Task: estimate the DFT (PBEsol) result for a neutral Zn-on-Rh antisite defect (Zn_Rh) in RhZn7 in Fm-3m (32-atom cell, Zn-rich).
Answer: defect formation enthalpy ΔH_f 0.21 eV

Task: estimate the TPSS result for Te substituting for Cl in SrHOCl in P63mc (1 in 8) (remark: doubtful: it includes the strain energy of another functional's geometry).
Answer: substitution energy E_sub 3.71 eV

Q: What does rMS-RPBEl give for substitutional Y on the Bi site (Y_Bi) in tetragonal zircon BiVO4 in I4_1/amd (1 in 6) (remark: doubtful: it includes the strain energy of another functional's geometry)?
A: The substitution energy E_sub is -6.70 eV.

Q: What does DFT (PBEsol) give for the (11-20) surface of Cu2SnP2 in P-3m1 (5.7 Å film)?
A: The surface energy is 0.90 J m-2.

Task: estimate the DFT (r2SCAN) result for substitutional Rh on the Si site (Rh_Si) (6-fold site) in Pt2Si3 in P6_3/mmc (1 in 18).
Answer: substitution energy E_sub 0.35 eV

Q: What does DFT (LDA) give for AgAlTeSe in I2_12_12_1?
A: The cell volume per atom is 26.0 Å³ per atom.

Task: estimate the DFT (r2SCAN) result for Ba2Au5Sb2As in P-4m2.
Answer: cell volume per atom 26.2 Å³ per atom

Q: What does hybrid DFT (HSE06) give for a neutral K monovacancy (V_K) (10-fold site) in K2As3 in Fmmm (30-atom cell, K-rich) (remark: doubtful: it includes the strain energy of another functional's geometry)?
A: The defect formation enthalpy ΔH_f is 2.07 eV.

Task: estimate the hybrid DFT (HSE06) result for RbScTe2 in P63/mmc.
Answer: computed max. energy gap near E_F 1.680 eV and computed HOMO-LUMO energy gap ΔE_HL 1.680 eV

Task: estimate the hybrid DFT (HSE06) result for the (010) surface of Fe2Zr3Si4 in C2/m (7.8 Å film).
Answer: computed electronic band gap 0.00 eV

Q: What does DFT (r2SCAN) give for a neutral Pt monovacancy (V_Pt) (site 1 of 5) in Sc3HfPt12 in P4/mmm (32-atom cell)?
A: The DOS near E_F (about ±0.4 eV) is 0.532 states/eV per atom.

Task: estimate the vdW-DF3-opt1 result for a V4N2PAs(11-20) slab in P-6m2 (4.5 Å film) (remark: doubtful: it includes the strain energy of another functional's geometry).
Answer: surface energy 1.96 J m-2

Q: What does DFT (r2SCAN) give for substitutional Mo on the Ti site (Mo_Ti) in TiRh3 in Pm-3m (1 in 8)?
A: The substitution energy E_sub is 1.35 eV.

Task: estimate the DFT (LDA) result for Mo3Te4 in R-3.
Answer: computed max. energy gap near E_F 0.712 eV
Experiment gives Mo3Te4 (R-3) a band gap of 0 eV (hR15, a metal, no gap).

Q: What does DFT (r2SCAN) give for ZnGeSe in P3m1?
A: The DOS near E_F (about ±0.4 eV) is 0.333 states/eV per atom.

Task: estimate the DFT (r2SCAN) result for MgPd4Zn3 in P4/mmm.
Answer: formation energy per atom -0.63 eV per atom

Task: estimate the hybrid DFT (HSE06) result for a neutral N monovacancy (V_N) in CaTaNO2 in I4/mcm (40-atom cell, from the pure elements) (remark: doubtful: it includes the strain energy of another functional's geometry).
Answer: defect formation enthalpy ΔH_f 3.38 eV

Q: What does HSE12 give for Co2Pt3Cu in P4/mmm?
A: The magnetic moment is 0.91 μB/atom.

Task: estimate the DFT (LDA) result for a Cu2ZnSiS3Te(010) slab in Cm (7.5 Å film).
Answer: IP 5.55 eV

Task: estimate the PET-OMat-S (machine-learned potential) result for CaMg5ZnCu in Imm2.
Answer: bulk modulus B_0 38 GPa

Q: What does hybrid DFT (HSE06) give for La3Pt3P2 in Cmcm?
A: The DOS near E_F (about ±0.4 eV) is 0.348 states/eV per atom.

Q: What does r²SCAN+D3(BJ) give for a freestanding sheet of NbSn3S8 in P2/m (2 layers)?
A: The electron work function is 5.80 eV.

Task: estimate the DFT (r2SCAN) result for a RuCo2Cu(100) slab in I-4m2 (3.5 Å film).
Answer: electron work function 4.62 eV

Task: estimate the DD-r²SCANH result for a neutral S-on-Se antisite defect (S_Se) (site 3 of 3) in In8Te3Se3S2 in Pm (32-atom cell).
Answer: computed max. energy gap near E_F 1.421 eV and computed HOMO-LUMO energy gap ΔE_HL 1.421 eV